r²SCAN run on BiPS4Te2 in P1 (remark: doubtful: it includes the strain energy of another functional's geometry) finished: formation energy per atom = -0.1 eV atom⁻¹
PBEsol+SOC run on AlBaO4Pr in Fmm2 finished: largest local spin magnetic moment μ_spin = 1.858 μB, maximum absolute site-resolved orbital moment m_orb = 1.473 μB
GGA-PBEsol run on As2Cs4CuHg in C2/m finished: V/N = 35 Å3/atom
HSE run on As2BaMgOSr2 in I4mm finished: V/N = 27 Å3/atom